Calculated properties

compound	space group	method	remark	top zone-centre optical mode [cm^-1]
alpha-titanium	P6_3/mmc, No. 194	PET-OMat-S (machine-learned potential)	without LO-TO splitting	241